At the HSE06 level, Sr₃Mn₄O₁₂ in No. 164 shows a computed band gap of 0.19 eV.